First-principles data

[transition-state theory on r2SCAN+rVV10] dimerized (100) face of Si₀.₅Ge₀.₅ (2×1 reconstruction, every dimer atom singly H-terminated), PCl3 adsorbed, supercell area 1.22 nm², p_gas = 10 Pa (remark: not checked against measurements; one random arrangement of the alloy): log10 of the equilibrium site occupancy (fraction of sites) by the intact molecule at 250 °C, neglecting reactions = -9.4
[PBEsol ΔSCF on r2SCAN geometries] amorphous HfO₂ capacitor with TiN(001) electrodes and 5.2 excess O atoms per nm², added O atom (bonded to 1 Ti at 1.80 Å and 2 Hf at 2.17 to 2.24 Å; 1.8 Å into the amorphous HfO2 from the electrode's outer plane) at interstitial O (1.8 Å into the amorphous HfO2 from the electrode's outer plane) in a stack (remark: atoms' shifts narrowly missed their lab check; one small model of the interface; the stack has a lower, rebuilt form; includes a wider rearrangement of the stack; atoms move off their sites; the shift's zero is unsure by a few tenths of an eV): ΔE_B(O 1s) relative to the mean E_B 3 to 5.5 Å from the metal in amorphous HfO₂ without the defect = -0.25 eV, initial-state term of ΔE_B(O 1s) relative to the mean E_B at 3–5.5 Å from the metal in defect-free amorphous HfO₂ = 0.35 eV, core-hole screening contribution to the O 1s binding energy shift, referenced to the average over sites 3–5.5 Å from the metal in defect-free a-HfO₂ = -0.60 eV
[PBEsol + non-self-consistent spin-orbit coupling on rescaled r2SCAN geometries] CoSi [P213], free-standing 1.75 nm thick (100) film, 32 atomic layers, both faces Co/Si-terminated and cut 0.87 Å above the next Co/Si layer, 300 K, current along the less conductive in-plane <100> axis (remark: not checked against measurements; functionals differ widely on its moments): Sharvin conductance per width G_Sh/W at a Fermi-level offset of -0.2 eV = 5.14 G₀/nm, Sharvin conductance per width G_Sh/W at a Fermi-level offset of -0.1 eV = 4.15 G₀/nm, Sharvin conductance per width G_Sh/W at a Fermi-level offset of +0.1 eV = 4.98 G₀/nm, Sharvin conductance per width G_Sh/W at a Fermi-level offset of +0.2 eV = 4.18 G₀/nm
[optB86b-vdW on r2SCAN geometries] Al3Sc [Pm-3m], Fe on Al's site, rich limits set by the pure elements or spontaneous vacancies, ignoring other compounds (remark: not checked against measurements): defect formation energy of dissolved Fe, Al-rich chemical potentials, bulk Fe reference = 0.43 eV, defect formation energy of dissolved Fe, Sc-rich chemical potentials, bulk Fe reference = -0.21 eV
[TASK] H_i near the a-Al₂O₃/a-In₃GaZn₂O₈ interface, host a-Al₂O₃, depth from interface 1: 5.8 Å, bonded neighbors: 1 O at q = +1, 2 Al at q = -1 (remark: one site in one model; one charge is only metastable; its depth differs with its charge; the same calculation in HSE06 missed its lab check): (+1/0) charge transition level above the a-In₃GaZn₂O₈ VBM = 4.34 eV, (+1/-1) charge transition level above the a-In₃GaZn₂O₈ VBM = 2.69 eV
[r2SCAN+rVV10] a single Ru adatom on two layers of pseudomorphic Cu on Ru(0001) (remark: the adatom is metastable, as it's lower once it enters or rearranges the surface; the added element's arrangement is assumed): d_min(adatom–Cu) at the lowest-energy adsorption site = 2.35 Å, adsorption height at the most stable site, measured from the clean surface's topmost atom = 1.01 Å, Bader charge at the preferred adsorption site = -0.05 e, adatom spin moment magnitude (Hirshfeld) at the preferred adsorption site = 2.00 μB
[RPBE//r2SCAN+rVV10] silanol-terminated alpha-cristobalite SiO₂ (101) surface, 4.9 OH nm⁻², all single silanols, etch step (*O)2(*S)SiF + HF(g) + HF(g) → (*O)(*S)SiF2 + *OH + HF(g) (HF breaking the Si-O back bond, with a second HF as the proton's relay; S in place of one of the site's O neighbours), 1.63 nm^2 surface supercell (remark: r2SCAN+rVV10 missed its lab check on barriers; a higher saddle may lie on the way): ΔE‡ relative to the adsorbed state = 1.86 eV, transition-state energy relative to the separated reactants = 1.20 eV, reverse barrier height referenced to the adsorbed products = 1.07 eV
[LAK on r2SCAN geometries] low-density a-InGaZnO₄ model with ρ = 5.53 g·cm⁻³, H atom (neighbours Ga at 1.63 Å (which has 3 O), Zn at 1.78 Å (3 O); nearest O at 2.67 and 2.77 Å) at an O vacancy holding two H (charge 0; as two H on metals; the missing O was bonded to 2 In, 1 Ga and 1 Zn; nearest metals Ga at 1.7 Å, Zn at 2.1 Å, In at 2.5 Å, In at 2.8 Å and Ga at 2.9 Å) (remark: such values missed their lab check, which had only other elements; a learned potential made the glass): ²H quadrupole coupling constant C_Q = 0.087 MHz, electric-field-gradient (EFG) asymmetry η = 0.07
[GGA-PBEsol] cubic NiAl (nickel monoaluminide) [Pm3̄m, no. 221], (4 4 1̄) face, unreconstructed, vicinal to (110), most stable step-edge termination (PBEsol, mid-range chemical potentials), lowest-coordinated atom 7-fold Al, excess of 0.5 Al atoms per period relative to bulk plus terraces (remark: not checked against measurements): γ_surf (chemical potentials midway between the pure elements' limits) = 1.94 J/m2
[r²SCAN] amorphous In-Zn oxide (In:Zn = 1:5), Zn atom (bonded to 5 O; 3.57 Å from the defect) at an O vacancy (charge +2; the missing O was bonded to 3 In and 2 Zn; nearest metals In at 2.5 Å, In at 2.5 Å, Zn at 2.5 Å, In at 2.6 Å and Zn at 2.7 Å) (remark: such values missed their lab check; a learned potential made the glass; the sign means little, as η is near 1): ⁶⁷Zn NQCC (C_Q) = -16.5 MHz, electric-field-gradient (EFG) asymmetry η = 0.95
[r²SCAN] amorphous InGaZnO_x (In/Ga/Zn molar ratio 2/1/1), O atom (bonded to 1 In, 1 Ga and 1 Zn; 2.56 Å from the defect) at interstitial H (charge -1; as H on metal; nearest metals Zn at 1.7 Å, Zn at 1.7 Å, In at 2.5 Å, Ga at 3.0 Å and Zn at 3.2 Å) (remark: not checked against measurements; a learned potential made the glass; usually not the lowest form at this charge; without the cell's charged background, about 0.2 eV higher per unit of positive charge; with the core hole its sign may differ): initial-state O 1s core-level shift (CLS) from the mean O binding energy in the defect-free film = -0.37 eV, initial-state contribution to the O 1s binding energy shift, referenced to the same atom with no defect present = -0.21 eV
[r²SCAN] α-aluminum oxide, Cu replacing Al (Cu_Al), ground-state configuration in each charge state (remark: the supercell may bias an open shell's anisotropy; not checked against measurements): dΔE_f/dε for (001) in-plane biaxial strain (positive in tension), q = -1, ε_F = 0 at the VBM = -219 meV/%, strain derivative of the defect formation energy for uniaxial stress along [100] (tensile strain positive), charge state -1, E_F at the VBM, minimum over defect orientations = -100 meV/%, formation energy change per unit tensile strain under [100] uniaxial stress, highest value over orientations, q = -1, E_F at the valence band maximum = -53 meV/%
[PBEsol on HSE06 geometries] beta-silicon nitride, N-on-Si antisite (N_Si), charge 0, spin 1/2, about C1 symmetry, nucleus: Si with 4 N at 1.71 to 1.83 Å, 3.0 Å from the atom with the most spin (remark: the isotropic part lacks core polarization): ²⁹Si Fermi contact term = -16.3 MHz, anisotropic ²⁹Si hyperfine constant b (A∥ = a + 2b) = -1.62 MHz
[RPBE//rev-vdW-DF2] SiF₂ surface species on a TaSi₂(101̄2) slab with silicon termination (remark: the same calculation in rev-vdW-DF2 missed its lab check on binding energies): G_ads (harmonic), 10 Pa, 200 °C = -0.06 eV, G_ads (harmonic), 10 Pa, 300 °C = 0.19 eV, G_ads (harmonic), 10 Pa, 400 °C = 0.43 eV
[scalar-relativistic ωB97M-V] isolated system of two neutral calcium atoms, lowest potential curve found, separated-atom asymptote set to zero (remark: not checked against measurements): pair potential V(r) at r = 1.1 Å = 66.30 eV, pair potential V(r) at r = 1.2 Å = 46.95 eV, pair potential V(r) at r = 1.3 Å = 33.75 eV, pair potential V(r) at r = 1.4 Å = 24.49 eV, pair potential V(r) at r = 1.5 Å = 17.95 eV, pair potential V(r) at r = 1.6 Å = 13.31 eV
[PBEsol at r2SCAN's lattice] monoclinic hafnia, C replacing O paired with Ba replacing Hf (C_O–Ba_Hf), charge +2, at a 3-fold site of O, C1 symmetry, local vibrational mode: the 3rd highest of 3 (remark: its lab check passed, but had no case like this; the structure may be metastable in r2SCAN; may lie within the host's longitudinal optical band): harmonic frequency = 827 cm⁻¹
[B2GP-PLYP-D3(BJ)//ωB97X-D3(BJ)] the gas-phase dissociative electron attachment e⁻ + TiClBr2 → TiBr2⁻ + Cl (remark: not checked against measurements; a ground state's spin is unsure): thermochemical threshold at 0 K = 3.09 eV
[ωB97X-D3(BJ)] gas-phase reaction MoO2Br2 + Si(OSiH3)3 → MoOBr2 + Si(O)(OSiH3)3, second reactant: a molecular model of an E′ centre, which is a threefold Si with an unpaired electron; surface modeled: silica (remark: the pair has a much lower bound form, so the molecule may stay on the site instead): molar reaction entropy Δ_rS at T = 298 K and p = 1 bar = 26.5 J/(mol K), ΔZPE of reaction = -1.3 kJ/mol
[ωB97M-V//ωB97X-D3(BJ)] gas-phase dissociative ionization e⁻ + PCl2(NEt2) → PCl2⁺ + NEt2 + 2 e⁻ (remark: not checked against measurements): thermochemical threshold at 0 K = 11.61 eV
[r²SCAN] cubic Sc2O3 [Ia-3], In on Sc's site, on the 8a site with 6 O neighbours at a mean 2.12 Å (remark: this charge state isn't settled): r_min(In–O), charge state q = +1 = 2.15 Å, off-center displacement of In (charge state +1) = 0.04 Å
[RPBE//rev-vdW-DF2] bond scission in CH₂N* yielding CH₂* + N* on Si-terminated HfSi(210) (axes chosen so that b < c < a): activation barrier relative to the adsorbed reactant = 1.66 eV
[HSE06 on r2SCAN geometries] In-Ga-O in the amorphous phase (In:Ga at. ratio 3:1), O atom (bonded to 4 In at 2.11 to 2.19 Å), pristine, quenched model 4 (remark: such values missed their lab check; a learned potential made the glass): ¹⁷O quadrupolar coupling constant C_Q = -1.03 MHz
[CCSD(T)//PBE0-D3(BJ)] gas-phase reaction MoCl5(OMe) → MoCl5 + OMe (remark: not checked against measurements): ΔH_diss(298 K) of the bond = 194.6 kJ/mol
[ωB97M-V without VV10//ωB97X-D3(BJ)] gaseous TeOF3, name: trifluorooxotellurium: μ = 3.08 D
[TASK] vacant O site near the boundary between non-crystalline ZrO₂ and non-crystalline Al₂O₃, 3-coordinated site (all Al) in amorphous Al₂O₃, 3.1 Å away from interface 2 (remark: one site in one model; shallow levels aren't counted; the defect moves or rebonds away from this site; a lower structure may be missing): lowest-formation-energy charge state with the Fermi level at the valence band edge of amorphous ZrO₂ = 2 e, stable defect charge for the Fermi level at the bottom of the conduction band of amorphous ZrO₂ = 0.00 e
[r2SCAN on r2SCAN+rVV10 geometries] Mo(110) slab with a p(2×1) array of O adatoms in threefold-coordinated hollows (½ monolayer), surface Mo atom (bonded to H, O and 10 Mo; 1.2 Å below the adsorbate-free surface's top heavy atom) beside reacted BuSH (split into C4H9S (on Mo) and H (on Mo)), at a coverage of 0.89/nm² (remark: other products may be lower): net Bader charge of the molybdenum atom in the ground state = 0.47 e, Bader charge on core-ionised Mo, counting the hole's positive charge = 0.01 e
[CCSD(T)//ωB97X-D3(BJ)] gas-phase dissociative electron attachment e⁻ + PH2(SiMe3) → PH(SiMe3) + H⁻ (remark: not checked against measurements): thermochemical threshold at 0 K = 2.75 eV
[optB88-vdW//rev-vdW-DF2] I2* on γ-TiAl(110) with Al termination (remark: the same calculation in rev-vdW-DF2 missed its lab check on binding energies): G_ads (harmonic), 10 Pa, 200 °C = -0.19 eV, G_ads (harmonic), 10 Pa, 300 °C = 0.04 eV, G_ads (harmonic), 10 Pa, 400 °C = 0.27 eV
[HSE] ferroelectric orthorhombic zirconium dioxide, interstitial Mg (Mgᵢ) (remark: this charge state isn't settled): r_min(Mg–O), charge state q = -2 = 1.93 Å
[PBE0-D3(BJ)//ωB97X-D3(BJ)] the gas-phase dissociative electron attachment e⁻ + Rh(C5Me5)(cod) → Rh(cod)⁻ + C5Me5, cod: 1,5-cyclooctadiene (remark: not checked against measurements; a ground state's spin is unsure): thermochemical threshold at 0 K = 3.85 eV
[r2SCAN+rVV10] H-covered Si(001)-2×1, strained by +3.0% in its plane, reaction Si3H8(g) + H* → SiH3* + Si2H6(g) (exchange with a surface group; the molecule's Si atom gives one of its own H atoms to the leaving group, and takes the surface's) at a surface Si atom, 2.51 nm² cell: r(Si-Si), bond formed, in the product geometry = 2.34 Å, d(Si-H) of the new bond, product = 1.49 Å
[r²SCAN] β-Ga2O3 [C2/m], Ca on Ga's site, charge -1, on the Ga site with 6 O at 1.94 to 2.07 Å: Q_Ga (Bader, single atom at r = 3.4 Å from the defect centre) = 1.91 e